Computed values

Calculations on Mn on Hf's site in monoclinic HfO2 in P21/c (net spin 3 μB at charge 0 and 4 μB at charge -1) with HISS (remark: from an extrapolated curve; such barriers missed their lab check, and real ones can be far lower) yield an E_b,n (classical, CC diagram, q = 0 before capture) of 1.72 eV.

With DD-r²SCAN, we obtain for manganese incorporated on the gallium sublattice in β-gallium(III) oxide (Ga site type: 6 × O at mean 2.00 Å, spin polarization 4 μB at q = 0 and 5 μB at q = -1) (remark: the host also self-traps holes; from an extrapolated curve; such barriers missed their lab check, and real ones can be far lower) a hole capture barrier E_b (classical, CCD, initial charge state q = -1) of 1.02 eV.

Calculations on a native gallium interstitial in GaN (gallium nitride) (spin-polarized, total moment 0 μB at charge state +3 and 1 μB at charge state +2) with r2SCAN meta-GGA (remark: from an extrapolated curve; such barriers missed their lab check, and real ones can be far lower) yield an E_b,n (classical, CC diagram, q = +3 before capture) of 0.03 eV, an electron capture barrier from Marcus theory (initial charge state +3) of 0.03 eV and a Marcus hole-capture barrier, q = +2 of 0.14 eV.

With DD-r²SCAN, we obtain for N on Al's site in wurtzite AlN in P63mc (net spin 1 μB at charge -1 and 2 μB at charge -2) (remark: one vibration describes it poorly; such barriers missed their lab check, and real ones can be far lower) an E_b,n (classical, CC diagram, q = -1 before capture) of 0.17 eV.

With DD-r²SCAN, we obtain for a pair made of an oxygen vacancy and nitrogen incorporated on the oxygen sublattice in InGaZnO4 (IGZO) in P2/m (cation-ordered cell, pair of O sites: 2 Ga + 2 Zn neighbours, average bond length 1.99 Å, and 2 Ga + 2 Zn neighbours, average bond length 2.03 Å, M = 1 μB at charge 0, M = 0 μB at charge -1) (remark: one charge is never the lowest (negative U); from an extrapolated curve; such barriers missed their lab check, and real ones can be far lower) a hole capture barrier E_b (classical, CCD, initial charge state q = -1) of 1.42 eV.

With DD-r²SCAN, we obtain for an interstitial rhodium atom in beta-silicon nitride (spin-polarized, total moment 2 μB at charge state +1 and 1 μB at charge state 0) (remark: from an extrapolated curve; such barriers missed their lab check, and real ones can be far lower) a hole capture barrier E_b (classical, CCD, initial charge state q = 0) of 1.69 eV.

Calculations on gallium incorporated on the phosphorus sublattice in InP (indium phosphide) (spin-polarized, total moment 1 μB at charge state -1 and 0 μB at charge state -2) with HSE06 hybrid DFT (remark: such barriers missed their lab check, and real ones can be far lower) yield an E_b,n (classical, CC diagram, q = -1 before capture) of 0.00 eV, an electron capture barrier from Marcus theory (initial charge state -1) of 0.00 eV and a Marcus hole-capture barrier, q = -2 of 0.68 eV.

Calculations on interstitial Fe in 4H-SiC in P63mc (net spin 3 μB at charge +1 and 2 μB at charge 0, in a metastable form at charge +1) with HSE06 hybrid DFT (remark: from an extrapolated curve; such barriers missed their lab check, and real ones can be far lower) yield an E_b,n (classical, CC diagram, q = +1 before capture) of 0.93 eV and a hole capture barrier E_b (classical, CCD, initial charge state q = 0) of 1.13 eV.